According to PBE0-D3(BJ)/SMD//B3LYP-D4, the aqueous cleavage of the Si-Si bond of Si(SiH3)(OH)2-SiH3 (a cluster model of silicon) by F⁻ (3 further explicit waters, etchant at 1 mol/L, associative path) (remark: this method missed its lab check) has a Gibbs free energy of the reactant complex relative to the separated reactants at 25 °C of 10.4 kJ mol⁻¹, a Gibbs free energy change at 25 °C from the separated reactants to transition state 1 (Si-F bond-forming step) of 45.7 kJ mol⁻¹, a free-energy difference at 25 °C (first intermediate, an adduct, minus separated reactants) of 33.1 kJ mol⁻¹, a ΔG‡ of TS2 (Si–Si scission, 25 °C) measured from the separated reactants of 48.8 kJ mol⁻¹, a ΔG(separated reactants → Int2) at 25 °C, with the bond cleaved and a new substituent on the central atom of 25.5 kJ mol⁻¹ and a Gibbs free energy of TS3 (H transfer) relative to the separated reactants at 25 °C of 25.1 kJ mol⁻¹.
According to harmonic transition-state theory on optB88-vdW//rev-vdW-DF2, the surface reaction Al(CH<sub>3</sub>)<sub>3</sub>Cl_ads → Al(CH<sub>3</sub>)<sub>3</sub>_ads + Cl_ads on single-crystal Rh(111) (remark: the same calculation in rev-vdW-DF2 missed its lab check on barriers; an earlier saddle may be higher; the saddle is mainly another motion than the bond's breaking; further bonds break past the saddle) has a lg(k<sub>rev</sub>/s⁻¹) at 300 °C, site-normalised, unit coverages of 0.6.
According to LAK, HfAu<sub>3</sub> [Pmmn, No. 59] (relaxed using the r2SCAN functional, a the shortest axis and b the longest) has a ballistic-limit conductance per cross-sectional area, current crossing the (001) plane of 0.373 ×10¹⁵ S/m², a ballistic-limit conductance per cross-sectional area, current crossing the (100) plane of 0.496 ×10¹⁵ S/m², a ballistic-limit conductance per cross-sectional area, current crossing the (010) plane of 0.696 ×10¹⁵ S/m², a ballistic-limit conductance per cross-sectional area, current crossing the (110) plane of 0.557 ×10¹⁵ S/m², a ballistic-limit conductance per cross-sectional area, current crossing the (101) plane of 0.466 ×10¹⁵ S/m² and a ballistic-limit conductance per cross-sectional area, current crossing the (011) plane of 0.548 ×10¹⁵ S/m².
At the r2SCAN level, GaAs [F-43m, No. 216] (uniaxial deformation normal to the (100) planes, Poisson effect suppressed) shows a true stress at 1.2% tensile strain of 1.38 GPa, a true stress at 3% tensile strain of 3.37 GPa, a true stress at 6% tensile strain of 6.46 GPa, a true stress at 9% tensile strain of 9.26 GPa, a true stress at 12% tensile strain of 11.8 GPa and a true stress at 15% tensile strain of 14.0 GPa.
At the HSE06 (partly with r2SCAN force constants) + T-matrix and Boltzmann transport level, a gallium atom occupying an aluminum lattice site (Ga<sub>Al</sub>) in zinc-blende AlP [F-43m, No. 216] (neutral point defects, number density 1·10²⁰ cm⁻³) (remark: the same calculation in r2SCAN missed its lab check) shows a mean phonon-defect scattering rate at 1 THz (mass perturbation only) of 0.094 ns⁻¹, a mean phonon-defect scattering rate at 1.5 THz (mass perturbation only) of 0.61 ns⁻¹, a mean phonon-defect scattering rate at 2 THz (mass perturbation only) of 2.8 ns⁻¹, a mean phonon-defect scattering rate at 3 THz (mass perturbation only) of 60 ns⁻¹, a mean phonon-defect scattering rate at 4 THz (mass perturbation only) of 65 ns⁻¹ and a mean phonon-defect scattering rate at 6 THz (mass perturbation only) of 36 ns⁻¹.
At the RPBE on r2SCAN+rVV10 geometries level, a shorted capacitor of wurtzite GaN (0001) between Si-ended NiSi2(111) electrodes (8 cation planes thick, fluorite-type NiSi2 strained to fit the film, abrupt single-domain model) (remark: the same calculation in r2SCAN+rVV10 missed its lab check; carriers spilled into the film in r2SCAN+rVV10, so barriers and fields reflect a pinned band edge, not the interface; includes any change in the interface's bonding) shows an electron barrier with polarization pointing away from the electrode minus that with it pointing toward the electrode of -1.02 eV.
According to r2SCAN+rVV10, the reaction Ga (adatom) + In (top layer) → Ga (top layer) + In (adatom) (an adatom's exchange into the top layer) on clean InP(110) (1.47 nm² cell) has a ZPE correction to the barrier of 0.00 eV and a change in zero-point energy on reaction of 0.01 eV.
According to transition-state theory on optB88-vdW//r2SCAN+rVV10, the reaction MoO2Cl2 → MoO2Cl* + Cl* at a full inhibitor layer of hexamethyldisilazane (bound by SiMe3(NHSiMe3) → SiC3H10N* + SiC3H9*; 1.3 per nm²), less one molecule per cell, on bare Mo(110) surface (1.54 nm² supercell, gas pressure 10 Pa) (remark: not checked against measurements; an upper limit; with estimated vibrations) has a decadic logarithm of the reaction probability per incident molecule at 400 °C of 0.0.
According to rev-vdW-DF2, Al<sub>3</sub>Sc(111) slab with Al/Sc termination and an AlCl adsorbate layer (periodic surface cell of 1.16 square nanometres) (remark: not checked against measurements) has an E<sub>ads</sub> per adsorbate at 0.9 nm⁻² (average, negative = bound) of -2.00 eV and an E<sub>ads</sub> per adsorbate at 10.3 nm⁻² (average, negative = bound) of -1.98 eV.
According to r2SCAN+rVV10 with HSE06 band edges, interstitial Al in 2H-WS2 [P63/mmc] (in the growth that favours it most, with chemical potentials relative to the elements of -1.09 eV for Al) (remark: a lower state may be missing; not checked against measurements) has a defect formation energy at the valence band maximum (q = +3) of 1.94 eV, a defect formation energy at the valence band maximum (q = +2) of 1.98 eV, a defect formation energy at the valence band maximum (q = +1) of 2.39 eV and a defect formation energy at mid-gap of 3.18 eV.
According to r2SCAN+rVV10//rev-vdW-DF2, a (001)-oriented surface of Al<sub>3</sub>Ta [I4/mmm, No. 139] (outer planes as cut: Al2/AlTa/Al2/AlTa at depths of 0.0/2.1/4.3/6.4 Å, axes: 3.8 × 3.8 × 8.6 Å) (remark: not checked against measurements) has a surface energy (at mid-range chemical potentials) of 2.02 J/m².
According to HSE06 (relaxed in HSE06), interstitial H in amorphous In-Ga-Zn oxide (In:Ga:Zn = 3:1:1) (remark: a learned potential made the glass; not checked against measurements) has a σ(E<sub>m</sub>,min) over sites, proton hop to another O, q = +1 of 0.23 eV.